First-principles data

At the HSE06 on r2SCAN+rVV10 geometries level, perovskite SrTiO3 with 1 Sr replaced by Zn in a supercell of 4 formula units (stress-free, space group Pm) (remark: not checked against measurements) shows a calculated bandgap of 3.93 eV.
At the r²SCAN level, an In atom (bonded to 5 O; 2.85 Å from the defect) at interstitial H (charge +1; as a hydroxyl; nearest metals In at 2.5 Å, In at 2.7 Å, In at 2.8 Å, In at 2.8 Å and In at 2.9 Å) in amorphous In-Zn oxide (In:Zn = 5:1) (remark: such values missed their lab check, which had only other elements; a learned potential made the glass) shows a ¹¹⁵In quadrupole coupling C_Q (eQV_zz/h) of 256 MHz and an electric-field-gradient (EFG) asymmetry η of 0.56.
According to HSE06 on r2SCAN geometries, a Zn atom (bonded to 3 O and 1 H; to 4 O without the defect; 1.74 Å from the defect) at interstitial H (charge -1; as H on metal; nearest metals Ga at 1.6 Å, Zn at 1.7 Å, Ga at 2.5 Å, Ga at 3.0 Å and In at 3.0 Å) in amorphous mixed oxide of indium, gallium and zinc in the atomic proportions 2:3:1 (remark: such values missed their lab check; a learned potential made the glass; usually not the lowest form at this charge; includes a lasting rearrangement of the glass) has a nuclear quadrupole coupling constant C_Q of ⁶⁷Zn of 23.3 MHz.
At the r2SCAN on r2SCAN+rVV10 geometries level, an F atom (bonded to Zr of the surface; one of 2 alike) of reacted XeF2 (split into Xe (with no bond to the surface) and 2 × F (on Zr)) on hydroxylated monoclinic ZrO2(-111), with 4.5 bridging OH per nm² (coverage 0.75 per nm²) (remark: other products may be lower) shows a Q_Bader of F (ground state) of -0.71 e, a final-state Bader charge of F, including the core-hole charge of 0.02 e, a Bader electron gain ΔN of the adsorbate in response to core ionization (overestimates the transferred charge) of 0.26 and a range of initial-state F 1s core-level shifts among like atoms (max − min) of 0.27 eV.